DFT results

Task: estimate the transition-state theory on r2SCAN+rVV10 result for the reaction MoOCl3* + H2 → MoHCl3(OH)* on disordered RuO2 layer on Ru(0001), with 3.8 OH per nm² (a model of ruthenium's native oxide), carrying the product of O-H* + MoOCl4 → O-MoOCl3* + HCl (supercell area 1.57 nm², p_gas = 10 Pa) (remark: not checked against measurements; one patch of a glass that a learned potential made; with estimated vibrations).
Answer: base-10 logarithm of the Arrhenius A factor for reaction from the adsorbed precursor state in s⁻¹ at 250 °C 10.9 and log10 of the forward rate constant from the adsorbed state (s⁻¹) at 250 °C 0.0

Q: What does transition-state theory on r2SCAN+rVV10 give for the reaction [C4H9S]* + Al(iBu)3 → iBu* + [C4H9S]Al(iBu)2 (Al(iBu)3 = triisobutylaluminium) at a full inhibitor layer of butanethiol (bound by BuSH → C4H9S* + ½ H2; 5.7 per nm²), less one molecule per cell, on clean Ru(0001) (supercell area 1.57 nm², p_gas = 10 Pa) (remark: not checked against measurements; a higher saddle may lie on the way; an inhibitor lifts off the surface, over an unknown barrier; an unconfirmed saddle; with estimated vibrations)?
A: The base-10 logarithm of the Arrhenius A factor for reaction from the adsorbed precursor state in s⁻¹ at 250 °C is 13.0 and the log10 of the forward rate constant from the adsorbed state (s⁻¹) at 250 °C is -5.6.

Q: What does transition-state theory on r2SCAN+rVV10 give for the reaction [C8H17O3P]H* + Ru(EtCp)2 → [C8H17O3P]Ru(EtCp)* + EtCpH (Ru(EtCp)2 = bis(ethylcyclopentadienyl)ruthenium) at a full inhibitor layer of octylphosphonic acid (bound by OctPO3H2 → PC8H18O3* + ½ H2; 5.0 per nm²), less one molecule per cell, on TiN (100), bare (supercell area 1.78 nm², p_gas = 10 Pa) (remark: not checked against measurements; a lower path may exist; from a constrained structure, not a true saddle; its electronic state is in doubt; with estimated vibrations)?
A: The base-10 logarithm of the Arrhenius A factor for reaction from the adsorbed precursor state in s⁻¹ at 250 °C is 13.5 and the log10 of the forward rate constant from the adsorbed state (s⁻¹) at 250 °C is -58.8.

Q: What does transition-state theory on r2SCAN+rVV10 give for the reaction [C4H9S]* + ZnEt2 → Et* + [C4H9S]ZnEt (ZnEt2 = diethylzinc) at a full inhibitor layer of butanethiol (bound by BuSH + OH* → C4H9S* + H2O; 3.3 per nm²), less one molecule per cell, on non-crystalline HfO2 with 6.7 surface OH groups per square nanometer (supercell area 1.19 nm², p_gas = 10 Pa) (remark: not checked against measurements; one patch of a glass that a learned potential made; with estimated vibrations)?
A: The base-10 logarithm of the Arrhenius A factor for reaction from the adsorbed precursor state in s⁻¹ at 250 °C is 12.1 and the log10 of the forward rate constant from the adsorbed state (s⁻¹) at 250 °C is 3.7.